DFT results

When the disordered A1 (fcc) phase of Al0.917Ag0.083 is calculated with r²SCAN, the lattice parameter a is 4.008 Å, the ⟨d(Ag-Ag)⟩ is 2.891 Å, the average Ag-Al nearest-neighbor distance is 2.841 Å and the ⟨d(Al-Al)⟩ is 2.833 Å.